crystal & space group & case & method & result \\
\hline
N$_{8}$O$_{16}$PaSb$_{7}$F$_{48}$ & Immm & - & optB86b-vdW & total magnetic moment per atom 0.00 μB/atom \\
Fe2Co3Si & P-3m1 & (01-12) surface, slab: large & DFT (r2SCAN) & E$_{ads}$(O) from r2SCAN -0.893 eV \\